fully quasi-harmonic phonons in HSE06 (with r²SCAN's k-mesh correction) predicts that monoclinic GaSiPN4 (Cc) has a directionally averaged coefficient of linear thermal expansion at room temperature from HSE06 within the full quasiharmonic approximation of 1.5 ppm/°C.